Computed values

Compound, Space group, Theory, Colour CIELAB (L*), Colour CIELAB (a*), Colour CIELAB (b*), Colour CIELAB (C*)
GdScGe, I4/mmm, DFT (r2SCAN), 75, 1, 5, 6
Zr4PdZn, P4/mmm, DFT (r2SCAN), 81, 0.00, -2, 2
CaLaRh2Ga4, Amm2, DFT (r2SCAN), 76, 2, 2, 3
YHf4Ir5, P4/mmm, DFT (r2SCAN), 69, 3, 5, 6